Calculated properties

PBE+D3(BJ) run on YInCl₂ [R3m], 2D sheet, 1 layer finished: E_form = -1.14 eV atom⁻¹
PBEsol run on ZrSeS₂, 2D sheet (remark: doubtful) finished: VBM depth below vacuum = 5.56 eV
PBE run on Sc₃InN₄ [Pmmm], In-site Cd (Cd_{In}), 1 in 4 finished: a = 3.242 Å, unit-cell parameter b = 4.572 Å, lattice parameter c = 6.457 Å, average nearest-neighbor distance at the 6-coordinate dopant site = 2.377 Å, ΔV/V (per-atom volumes) = 0.346 %
PET-OMat-S (machine-learned potential) run on Y3InN4 [R-3m], neutral In vacancy, under +1.2% of biaxial strain in the (0001) plane ({111} on the underlying cubic axes), 32-atom cell, from the pure elements finished: formation enthalpy = 4.66 eV